At the r2SCAN level, the (12-2) surface of Ag5MgBeAl5Te12 in C2 shows a surface energy of 0.3 J/m2.
At the r2SCAN+rVV10 level, the Mo4SiSe8 (111) surface in F-43m shows a surface energy of 0.8 J/m2.
At the r2SCAN level, the KGd(CO3)2 (01-12) surface in R-3 shows a surface energy of 0.4 J/m2.
According to r2SCAN, the HfSnO3 (100) surface in P21/c has a surface energy of 0.1 J/m2.
According to r2SCAN+rVV10, the KCaAgSnO4 (100) surface in P21/c has a surface energy of 1.0 J/m2.
According to r2SCAN+rVV10, the PtTl2 (310) surface in I4/mcm has a surface energy of 0.7 J/m2.
At the r2SCAN level, the (100) surface of Zn2PtO4 in Imma shows a surface energy of 1.5 J/m2.
At the r2SCAN level, the (11-20) surface of Cu6GaGe in R-3m shows a surface energy of 1.2 J/m2.
According to r2SCAN, the hexagonal divanadium nitride (21-31) surface has a surface energy of 2.9 J/m2.
According to r2SCAN+rVV10, the (101) surface of Lu2O(CO3)2 in P42/m has a surface energy of 0.6 J/m2.
At the r2SCAN level, the (011) surface of Cs2MgHg2Te4 in Ibam (remark: perhaps lowered by a distortion) shows a surface energy of 0.1 J/m2.
According to r2SCAN, the Zn12As7Te2 (110) surface in C2/m has a surface energy of 0.5 J/m2.